Calculated properties

an otherwise bare In2O3(111) slab in the bixbyite structure carrying 10.1 adsorbed HBr per nm² (1.78 nm² supercell) was studied in rev-vdW-DF2//r²SCAN+rVV10 (remark: a rebuilt layer, which a real surface needn't reach), where its shift of the vacuum level from the unmodified surface (against the potential deep in the slab) equals 1.43 eV. Within RPBE//r²SCAN+rVV10, Si(110):H, one H on each top Si atom, after substituting Br for 4.8 H per nm² (1.25 nm² supercell) (remark: r2SCAN+rVV10 missed its lab check on level shifts) is found to have a shift of the vacuum level from the unmodified surface (against the potential deep in the slab) of 0.65 eV. a rearranged form of amorphous SiO2 with free OH, after adsorbing 5.5 HF per nm² (1.45 nm² cell) was studied in HSE06//r²SCAN+rVV10 (remark: a rebuilt layer, which a real surface needn't reach; one patch of a glass that a learned potential made), where its shift of the vacuum level from the unmodified surface (against the potential deep in the slab) equals 0.19 eV. Within r²SCAN+rVV10, initially bare anatase TiO2(101), after replacing 0.9 O per nm² by 2 Br each (1.16 nm² cell) is found to have a shift of the vacuum level from the unmodified surface (against the potential deep in the slab) of 0.50 eV.